Task: estimate the HSE06+D3 result for C10H8I2N2Pt in C2/c.
Answer: calculated smallest direct gap 2.600 eV

Task: estimate the HSE06 result for GaY3N4 in C2/m.
Answer: calculated smallest direct gap 2.339 eV

Q: What does HSE06 give for AuIF6 in Immm?
A: The calculated smallest direct gap is 2.727 eV and the hole mass (harmonic mean over directions) is 0.468 m_e.

Task: estimate the TASK result for PtS2Cl6 in P-1.
Answer: calculated smallest direct gap 2.366 eV

Q: What does evGW0@r2SCAN give for AgCNS in C2/c ([100] axis strained uniaxially by +1.5%)?
A: The calculated smallest direct gap is 4.221 eV.

Task: estimate the HSE06 result for SrZrN2 in I-42d.
Answer: calculated smallest direct gap 3.401 eV

Task: estimate the r2SCAN result for ordered In0.75Al0.25P0.75As0.25 in P3m1.
Answer: calculated smallest direct gap 1.069 eV

Task: estimate the vdW-DF3-opt2 result for ordered Mg0.25Cd0.5Hg0.25S in I-42m ([100] axis strained uniaxially by +1.6%).
Answer: calculated smallest direct gap 1.023 eV